DFT results

We ran LAK ΔSCF on r2SCAN geometries on an O atom (neighbours Ga at 1.93 Å (which has 3 O), Zn at 1.94 Å (4 O), Zn at 1.99 Å (4 O), Zn at 2.04 Å (3 O); 2.41 Å from the defect) at an O vacancy holding two H (charge 0; as two H on metals; the missing O was bonded to 1 Ga and 3 Zn; nearest metals Ga at 1.7 Å, Zn at 2.2 Å, Zn at 2.4 Å, Zn at 2.5 Å and Zn at 3.3 Å) in amorphous Ga-Zn oxide (Ga:Zn = 1:2) (remark: not checked against measurements; a learned potential made the glass; includes a lasting rearrangement of the glass) and found that its core-electron binding energy shift ΔCEBE of O 1s from the O mean in the defect-free film is 0.23 eV.
We ran r²SCAN on interfacial Au in the Ru(0001)/Ti-TiN(111) coincidence interface (Ti-terminated TiN) (one impurity atom per 1.01 nm², near-coincidence match of 16:13 surface cells, in-plane rotation 13.9°, misfit accommodated by straining TiN 0.3% and 0.3%) (remark: this method missed its lab check; an idealized interface, with no sites tried inside the TiN; the conductor would break within itself first) and found that its ΔW_sep per solute atom (Rice-Wang), solute on the Ru fracture surface, negative for embrittlement is -0.69 eV and its change in work of separation per unit area (solute on the Ru fracture surface) is -0.11 J/m2.
When the reaction Si-O + H2S → Si-SH + H-O of one molecule with one Si-O bond in porous OSG (SiCOH) with CH3/Si = 2/3 (Si27C18O45H54 cell) (one site chosen for a low-lying TS, d(Si–O) = 1.61 Å, ∠Si–O–Si = 146°, 4 O on the attacked Si, 2 Si on the leaving O) is calculated with r2SCAN+rVV10 (remark: barely checked against measurements; the glass is a bond-switching model; probably about 0.2 eV too low, to judge by coupled cluster on molecules), the relative TS energy ΔETS (w.r.t. the gas-phase reactant and guest-free glass) is 1.42 eV and the barrier height from the molecule's lowest-energy configuration adjacent to the bond is 1.81 eV.
We ran HSE on a near-interface Si dangling bond with three C back-bonds at SiO2 on both polar faces of 4H-SiC, in model 3 (0.6 Å into the 4H-SiC from interface 1, the Si face, (0001), of 4H-SiC against SiO2, total charge -1, reaction: Si-H + H in a bond of the channel → bare Si + H2) (remark: one path at one site in one model; the bonds that change differ from those named; this method missed its lab check) and found that its forward barrier height is 1.60 eV, its reverse activation energy is 0.93 eV and its energy of reaction (final minus initial state) is 0.68 eV.
We ran HSE06 on r2SCAN geometries on an O atom (bonded to 1 In and 2 Ga; 3.31 Å from the defect) at an O vacancy holding one H (charge +1; as H on metal; the missing O was bonded to 3 Ga; nearest metals Ga at 1.8 Å, Ga at 2.0 Å, Ga at 2.5 Å, Ga at 3.4 Å and In at 3.6 Å) in amorphous InGaZnO_x (In/Ga/Zn molar ratio 1/4/1) (remark: such values missed their lab check; a learned potential made the glass) and found that its oxygen-17 quadrupolar coupling C_Q is 5.85 MHz.
When the earliest intermediate in the water-mediated cleavage of the Si-O bond joining SiF3 to OSi(OH)3 (a SiO2 cluster model) in water (2 further explicit waters, in pure water, associative path; at this point: adduct) is calculated with ωB97M-V/SMD//B3LYP-D4, the Wiberg bond order (WBO) of the silicon–oxygen bond to the leaving group is 0.71, the intrinsic atomic orbital partial charge on the central silicon atom is 2.05 e and the q_IAO(leaving O) is -1.03 e.
When an Os interstitial in N3 Ta4 (space group I4/mmm, #139) (vacancy-ordered B1 superstructure) is calculated with PBEsol on r2SCAN geometries (remark: not checked against measurements), the heat of solution of Os from bulk osmium is 7.03 eV.
When substitutional vanadium on the Zr site in monoclinic zirconium dioxide (space group P2_1/c, #14) (charge +2, spin 1/2, about C1 symmetry, nucleus: O with 3 Zr at 2.15 to 2.22 Å and 1 O at 2.42 Å, with the most spin) is calculated with r2SCAN on HSE06 geometries (remark: a lower, rearranged state exists), the CQ(¹⁷O) is -11.1 MHz and the ∫(ρ↑ − ρ↓) dV over the atom's Voronoi cell is 0.696 electrons.
When the band of the antisymmetric deformation of CH3 bonded to C (mixed with the scissor of CH2 bonded to two C; 2 modes per cell) at the reacting site before the step O-H* + O-Si(nPr)Cl2* → (O)2Si(nPr)Cl* + HCl (earlier: Si(nPr)Cl3 binds at O-H and loses Cl as HCl) on amorphous SiO2 with 4.1 OH/nm² (A_cell = 1.5 nm²) is calculated with rev-vdW-DF2 (remark: not checked against measurements; one small patch, and a learned potential made the glass), the out-of-plane IR intensity per cell is 1.8 km/mol.
When the etch step *Zr + *NH2 + HCl(g) → *Zr-Cl + NH3(g) (HCl turning NH2 into NH3; once the site has reacted with 2 HCl) on bare ZrN(100) (1.36 nm² cell) is calculated with r2SCAN+rVV10, the new Zr–Cl bond length in the product is 2.91 Å.
When a Li–F defect pair (Li_Zn–F_i) in InGaZnO4 (IGZO) (space group P2/m, #10) (Ga and Zn ordered in rows, charge +1, spin 3/2, about C1 symmetry, nucleus: O with 2 Ga at 1.85 to 2.10 Å, 3.9 Å from the atom with the most spin) is calculated with r2SCAN on HSE06 geometries, the CQ(¹⁷O) is -7.01 MHz and the ∫(ρ↑ − ρ↓) dV over the atom's Voronoi cell is 0.519 electrons.
We ran r2SCAN on HSE06 geometries on Ti on Y's site in cubic Y2O3 (space group Ia-3) (charge 0, spin 1/2, on the Y site with 6 O at a mean 2.28 Å, about S6 symmetry, nucleus: Ti with 6 O at 2.14 to 2.16 Å, part of the defect and with the most spin) and found that its ∫(ρ↑ − ρ↓) dV over the atom's Voronoi cell is 0.901 electrons.
We ran r2SCAN with half a core hole on an O atom (neighbours Zn at 1.94 Å (which has 4 O), Zn at 1.98 Å (4 O), Zn at 2.02 Å (5 O), In at 2.13 Å (5 O)) in non-crystalline In-Zn oxide of metal composition In:Zn = 1:5 (defect-free, melt-quenched sample 2, broadened by 1 eV, energy scale aligned to the experimental peak of ZnO) (remark: such values missed their lab check; a learned potential made the glass) and found that its X-ray absorption onset E_onset at the O K edge (0.25 Mb criterion) is 531.96 eV, its O K-edge absorption centroid position in the 528–548 eV window is 538.93 eV, its oxygen K-edge absorption peak energy (1st of 3 peaks) is 535.4 eV, its energy of the 2nd of 3 maxima in the oxygen K-edge X-ray absorption spectrum is 538.6 eV and its O K-edge XAS peak energy E_peak (3rd of 3) is 543.9 eV.
We ran r²SCAN on Ar_i diffusion in TiAl3 (titanium trialuminide) (space group I4/mmm, #139) (in its equilibrium configuration Ar kicks out a host Al atom and occupies its site) (remark: not checked against measurements; the lowest interstitial has a host atom off its site, which may take a high barrier to reach; in the undisturbed crystal it would dissolve less, bind to vacancies much more strongly and perhaps move faster; reaching this path from the most stable site may cost more) and found that its 3D migration energy barrier Em without zero-point correction is 1.91 eV and its Em (3D diffusion, with ZPE) is 1.91 eV.
When a C atom (in C4H10AlO; bonded to 3 H and C; one of 2 alike) of the adsorbed product of the step O-H* + AlMe2(OiPr) → O-AlMe(OiPr)* + CH4 on Ge(100)-(2×1), with one OH and one H on each dimer, and every OH on the same side of the row (coverage 0.78 per nm²) is calculated with r2SCAN+rVV10 (remark: the product may have lower forms), the bond length d(C-H) is 1.09 Å, the interatomic distance between bonded C atoms is 1.52 Å and the height z (z = 0 at the top heavy atom of the adsorbate-free surface) is 2.7 Å.
When N on Si's site at the perfect screw dislocation in SiC (space group F-43m) (Burgers vector 1/2⟨110⟩, line along ⟨110⟩, core structure: glide set, reconstructed with a double period, one defect per 12.3 Å of line) is calculated with r²SCAN, the nearest-neighbour distance of N in the bulk, charge state +1 is 1.68 Å and the q_Löwdin(N), bulk, defect charge +1 is 0.04 e.
When CCHCH2CHCCHC adsorbed on the Pt (111) facet is calculated with rev-vdW-DF2, the closest C(ads)–Pt(surf) contact is 1.96 Å and the d_max(C-C) within the adsorbate is 1.52 Å.
We ran DD-r2SCAN on a Mg–vacancy defect pair (Mg_Ga–V_Ga) in beta-gallium(III) oxide (space group C2/m, #12) (4-fold O-coordinated Ga site (mean distance 1.84 Å) and 6-fold O-coordinated Ga site (mean distance 2.00 Å), total magnetic moment 2 μB for q = -2 and 1 μB for q = -3, metastable configuration for q = -2) (remark: the pair isn't bound at some charges; an unsure charge correction; the host also self-traps holes; its two charges lie on unlike sites; from an extrapolated curve; such barriers missed their lab check, and real ones can be far lower) and found that its classical hole trapping barrier from configuration-coordinate potential energy curves, defect charge -3 before capture is 0.42 eV.
We ran PBEsol on HSE06 geometries on a Co interstitial in alpha-aluminum oxide (space group R-3c, #167) (charge 0, spin 1/2, about C1 symmetry, nucleus: O with 4 Al at 1.89 to 2.00 Å and 1 Co at 2.24 Å, 2.24 Å from the atom with the most spin) (remark: this charge is never the stable one) and found that its ¹⁷O A_iso is -35.8 MHz, its anisotropic part b of the ¹⁷O hyperfine interaction (A∥ = a_iso + 2b) is -5.16 MHz, its CQ(¹⁷O) is 1.94 MHz and its ∫(ρ↑ − ρ↓) dV over the atom's Voronoi cell is 0.030 electrons.
We ran rev-vdW-DF2 on outward hopping of N at the Si termination of NiSi2(111) (N coverage 5.9 atoms/nm² (3 per cell), most weakly bound atom moving from its most stable subsurface site (depth ≤ 2.58 Å) to its most stable surface site, the rest staying adsorbed) (remark: not checked against measurements; the layer reconstructs the surface, and other reconstructions may be lower; a whole plane shifted sideways, so it may depend on the slab's size; the saddle leads to a state with a displaced host atom) and found that its overall barrier height excluding zero-point energy is 1.42 eV, its zero-point energy correction to the barrier is -0.04 eV and its frequency factor at 300 °C is 9e+12 s⁻¹.
When an ordered monolayer of the carboxylic acid C13H10O2 (R-COOH → RCOO* + ½ H2, R = biphenyl-4-yl) on bare W(110) (3.54 molecules per nm², 1 per cell) is calculated with optB88-vdW on rev-vdW-DF2 geometries (remark: this kind of calculation missed its lab check; such changes were mostly too negative; noisy by about 0.05 eV; a carboxylate has bent over, and binds through its carbon too), the change in work function after coating (Δφ) is -0.87 eV.
We ran HISS on an O vacancy near the interface of amorphous HfO2 on amorphous Al2O3 (4.1 Å into the amorphous Al2O3 from interface 1, at a site bonded to 3 Al, Fermi level at the VBM of amorphous HfO2, against O2 molecules) (remark: one site in one model; a nearby site is lower; a lower state of another sort isn't counted; a lower structure may be missing; not checked against measurements) and found that its formation energy (q = +2) is -2.08 eV.
We ran RPBE on rescaled r2SCAN geometries on cleavage on the (10-10) plane of Ti2AlN (space group P63/mmc) (MAX-phase structure, a corrugated cut whose sides interlock by 0.86 Å, with Al outermost on both sides) (remark: not checked against measurements; this cut was chosen for its relaxed work, and a flat one may break fewer bonds) and found that its rigid decohesion energy (sum over both surfaces, no relaxation) is 3.38 J/m2 and its maximum traction under rigid separation (estimated at the r2SCAN peak-traction opening) is 26.3 GPa.
When a Si vacancy near the interface of SiO2 on relaxed Si0.75Ge0.25(001) (3.8 Å into the Si0.75Ge0.25 from interface 1, at a site bonded to 1 Ge + 3 Si) is calculated with HSE (remark: one site in one model; the defect moves or rebonds away from this site), the net spin magnetic moment in charge state -1 is 1 Bohr magnetons, the smallest Si-Ge spacing across the vacancy for defect charge -1 is 2.44 Å and the maximum Hirshfeld spin moment on a single atom (Si), charge state -1 is 0.18 Bohr magnetons.
We ran RPBE//rev-vdW-DF2 on CH2CCH* → CHCCH* + H* on Hf/N-terminated HfN(100) and found that its reaction barrier measured from the adsorbed reactant is 1.37 eV.
When transition state 1 for breaking the Ta–O bond of the Ta2O5 model cluster TaO(OH)2–OTaO(OH)2 by H2O2 in aqueous solution, with the O–O bond of H2O2 staying intact (3 further explicit waters, etchant at 1 mol/L, a path on which the metal first binds the new group; at this point: Ta-O forms) is calculated with ωB97M-V/SMD//B3LYP-D4, the Wiberg bond order (WBO) of the tantalum–oxygen bond to the leaving group is 0.79.
We ran GGA-PBEsol on the band of the antisymmetric deformation of CH3 bonded to C (12 modes per cell) at the reacting site after the step Si-H* + Mo(NtBu)2(NMe2)2 → Si-Mo(NtBu)2(NMe2)* + HNMe2 on H-terminated Si(100)-(2×1) (one H per dimer atom) (A_cell = 1.2 nm²) (remark: not checked against measurements; the product may have lower forms; rough, from few k-points) and found that its in-plane infrared intensity Ix + Iy per cell is 87 km/mol.
We ran ωB97X-D3(BJ) on the reactant complex of the gas-phase oxidative addition TaHCp2 + Cl2 → TaHCp2Cl2 (spin triplet) and found that its internuclear distance R(Cl-Cl) of the bond that undergoes scission is 1.98 Å, its Mayer bond order of the Cl-Cl bond cleaved in the reaction is 1.10, its r(Ta–Cl) for the shorter of the bonds formed in the reaction is 4.13 Å, its Mayer BO of the shorter Ta-Cl bond created by the reaction is 0.00, its r(Ta–Cl) for the longer of the bonds formed in the reaction is 4.19 Å and its tantalum–chlorine Mayer bond order for the longer bond formed during the reaction is 0.00.
We ran r2SCAN+rVV10//rev-vdW-DF2 on an adlayer of atomic Ni on Ni/Si-terminated NiSi(010) (axes b < a < c) (lateral cell area: 1.16 nm²) (remark: not checked against measurements; the surface itself rearranges) and found that its mean formation energy per adsorbate under Ni-rich conditions (μ_Ni of the bulk solid) at 3.5 nm⁻² is -0.47 eV and its mean formation energy per adsorbate under Ni-rich conditions (μ_Ni of the bulk solid) at 6.9 nm⁻² is -0.32 eV.
When Al0.67Sc0.33N in the flat-layer P6_3/mmc-type hexagonal structure (planarity imposed), with Zn on 8.33% and Hf on 8.33% of cation sites (zero external stress, random alloy modelled by one Al24Sc16Hf4Zn4N48 SQS) is calculated with HSE06 on r2SCAN+rVV10 geometries (remark: not checked against measurements), the valence band offset relative to the wurtzite phase (anion-aligned) is 0.72 eV and the shift of the conduction band minimum from its wurtzite-phase value, referenced to the anions is -0.43 eV.
We ran r2SCAN + harmonic transition-state theory on a near-interface As dangling bond backed by Al, Ga and In (one each) in an Al2O3 on As-terminated In0.5Ga0.5As(001) stack (1.1 Å into the In0.5Ga0.5As from interface 1, the upper As-terminated (001) face of In0.5Ga0.5As against Al2O3, total charge 0, reaction: As-H + H′2 → As-H′ + HH′) (remark: one path at one site in one model; an end point may not be fully relaxed; more than one step, with one saddle converged; only H's modes are counted; no tunnelling; not checked against measurements) and found that its forward H/D kinetic isotope effect at 125 °C is 4.2 and its forward H/D kinetic isotope effect at 400 °C is 2.7.
When a Ti–Zr defect pair (Ti_Al–Zr_Al) in AlN (aluminum nitride) (charge -1, spin 1/2, about Cs symmetry, nucleus: Al with 4 N at 1.87 to 1.88 Å, 2.83 Å from the atom with the most spin, mean of 2 alike) is calculated with r2SCAN on HSE06 geometries (remark: the ground state is unsure), the e²qQ/h of ²⁷Al is -3.14 MHz and the ∫(ρ↑ − ρ↓) dV over the atom's Voronoi cell is 0.041 electrons.